Computed values

Compound, Space group, Theory, Remark, Energy of mixing from Mn8Co and Cr8Co in the I4/mmm structure [meV/atom]
orthorhombic CoCr6Mn2, Immm, r2SCAN, doubtful: the cell and its end members may not have kept one structure, -83.95